Simulation summary

- VNi (space group Pmma, #51): r²SCAN nearest neighbours (Ni–Ni) 2.50 Å, nearest neighbours (V–V) 2.50 Å
- RbTlCaBr4 (space group I4mm): r2SCAN+rVV10 energy above hull 69 meV/atom, cohesive energy 3.41 eV/atom, density 4.16 g/cm³, formation energy with spin-orbit coupling -1.760 eV/atom
- UPH (space group P-6m2, #187): r²SCAN permittivity at 633 nm (ε1) 15, permittivity at 633 nm (ε2) 12
- PdPt3Sb2 (space group C2/m, #12): r²SCAN mean Bader basin volume (Pd) 16.7 Å³, mean Bader basin volume (Pt) 19.3 Å³, mean Bader basin volume (Sb) 17.3 Å³
- CrCo4Al5 (space group P4/mmm, #123): r²SCAN resistivity times mean free path along worst axis 46.4 ×10⁻¹⁶ Ω m²
- Na3LaNd2S6 (space group C2/m, #12): r2SCAN+rVV10 (remark: 4f levels left out) energy above hull 1 meV/atom, density 3.90 g/cm³
- Ti4Zn2CN (space group P-3m1): r²SCAN wavelength (dip in reflectance) 550 nm, reflectance (dip in reflectance) 43 %
- Cu8ZnGe2 (space group Immm, #71): r²SCAN electrons per atom (filled shells, Ge 4p) 3.6, band centre from the Fermi level (filled shells, Ge 4p) -4.15 eV
- Ac2MgGeO6 (space group P4/mmm, #123): r²SCAN electrons per atom (filled shells, Ge 4p) 0.9, band centre from the valence band top (filled shells, Ge 4p) -4.60 eV, electrons per atom (filled shells, O 2p) 4.9, band centre from the valence band top (filled shells, O 2p) -2.06 eV
- Sr2Ag3ZnGa4 (space group P-4m2, #115): r²SCAN absorption of a small sphere in water (400 to 700 nm) 29 μm²/μm³, absorption of a small sphere in water (700 to 1350 nm) 4.2 μm²/μm³
- GdMnTeO6 (space group C2/c, #15): r2SCAN+U quadrupole coupling size (Mn) 42.2 MHz, highest NQR line (Mn) 12.3 MHz, field gradient Vzz (Te) 6.44 ×10²¹ V/m², field gradient's asymmetry (Te) 0.03
- Tl2SrFeCl6 (space group P21/c), 57Fe Mössbauer spectrum: r2SCAN+rVV10 isomer shift against α-iron (Fe) 1.06 mm/s, quadrupole splitting (Fe) 3.21 mm/s, field gradient Vzz (Fe) 19.3 ×10²¹ V/m², field gradient's asymmetry (Fe) 0.05, spin moment in atomic sphere (Fe) 3.56 μB
- BaCa2RhO5 (space group Immm, #71): r²SCAN electrons per atom (filled shells, Ba 5p) 5.9, band centre from the valence band top (filled shells, Ba 5p) -11.64 eV, electrons per atom (filled shells, Rh 4d) 7.0, band centre from the valence band top (filled shells, Rh 4d) -3.50 eV, electrons per atom (filled shells, O 2p) 5.2, band centre from the valence band top (filled shells, O 2p) -2.70 eV
- Ba2Cu(PO4)2 (space group C2/m): r²SCAN electron effective mass 16.00 electron masses
- Nb2Pd9Zn (space group P4/mmm, #123): r²SCAN (remark: metallic, and in good metals electrons carry most of the heat) bulk over shear modulus 2.32, longitudinal sound speed 5.26 km/s, transverse sound speed 2.75 km/s, mean sound speed 3.08 km/s, Debye temperature 371 K, minimum lattice thermal conductivity 0.98 W/(m K)
- CsAtCl2 (space group R-3m): r2SCAN+rVV10 nearest neighbours (At–Cl) 2.63 Å, nearest neighbours (Cs–Cl) 3.63 Å
- Tl3Mn2Br8 (space group C2/m, #12): r2SCAN+U+rVV10 magnetic moment 0.69 μB per atom
- CsEr2Ag3Te5 (space group Cmcm): r2SCAN+rVV10 bulk over shear modulus 2.00, longitudinal sound speed 3.05 km/s, transverse sound speed 1.67 km/s, mean sound speed 1.87 km/s, Debye temperature 178 K, minimum lattice thermal conductivity 0.36 W/(m K)
- Mg (space group Im-3m): r²SCAN colour CIELAB (L*) 97, colour CIELAB (a*) 0.00, colour CIELAB (b*) 0.00, colour CIELAB (C*) 0.00
- Ba3CeU2O9 (space group P3m1, #156): r2SCAN+U sizes of spin moments (with spin-orbit coupling, Ce) 0.91 μB, net spin moment (with spin-orbit coupling) 1.86 μB per formula unit
- Na2TlPuBr8 (space group P2/m, #10): r2SCAN+U magnetic moment 0.00 μB per atom
- La5O4F7 (space group C2): r²SCAN volume 15.4 Å³ per atom
- Ca2CrSbO6 (space group P21/m, #11): r2SCAN+U elastic constant (C46) 0.1 GPa
- BaCuMnTe3 (space group Cmcm, #63): r2SCAN+rVV10 electrons per atom (filled shells, Ba 5p) 6.0, band centre from the Fermi level (filled shells, Ba 5p) -13.54 eV, electrons per atom (filled shells, Cu 3d) 9.8, band centre from the Fermi level (filled shells, Cu 3d) -2.44 eV, electrons per atom (filled shells, Mn 3d) 5.4, band centre from the Fermi level (filled shells, Mn 3d) -3.55 eV